Simulation summary

Au2GaGe2 (Cmc21), on the lattice of Au2GaSn2 by PBEsol → average distance from each atom to its closest neighbor 2.657 Å, average Ge-site bond length (first coordination sphere) 2.816 Å